Formula; Space group; Theory; Intraband plasma energy ħω_p [eV]
hexagonal MgZn7; P-6m2; r²SCAN, from the optical spectrum; 7.39
cubic Li2ZnAl; Fm-3m; r²SCAN, from the optical spectrum; 8.35